We ran optB88-vdW//rev-vdW-DF2 on the reaction C2H2* → 2 CH* on Ru/Si-terminated CsCl-type RuSi(110) precovered with 14.4 Si per nm² (surface cell area 0.97 nm²) (remark: the same calculation in rev-vdW-DF2 missed its lab check on clean surfaces' barriers; the surface itself rearranges; an adsorbed state may be short-lived; the barrier may be too high, as the path starts above the reactants' lowest state) and found that its Ea from the adsorbed reactant is 2.00 eV and its reverse Ea relative to isolated adsorbed products is 3.32 eV.